{"compound": "Mo substituting for Si at the (112)[1-10] symmetric tilt grain boundary in C11b MoSi2", "system": "one antisite atom per 0.82 nm²", "method": "RPBE", "remark": "not checked against measurements; the antisite atom relaxes over 1 Å off that site", "min E_seg vs. substitutional solute in bulk MoSi₂ (E_seg < 0: segregation favored) [eV]": -2.54}